Computed values

Crystal, Space group, Theory, Result
TaNb3C2As2, "P3m1, #156", PET-OMat-S (machine-learned potential), bulk modulus 202 GPa
CsScSeTe, "R3m, #160", PBEsol, elastic constant C13 22.99 GPa; elastic constant C33 77.67 GPa; elastic constant C44 24.37 GPa; Poisson's ratio (Hill average) 0.252; longitudinal speed of sound in a polycrystal 3.592 km/s; transverse speed of sound in a polycrystal 2.069 km/s
InCdGaF6, "P312, #149", PET-MAD-S 1.6 (machine-learned potential), bulk modulus 36 GPa
Co2CuSi2, "P4/mbm, #127", LDA, density of states within about 0.2 eV of the Fermi level 0.306 states/eV per atom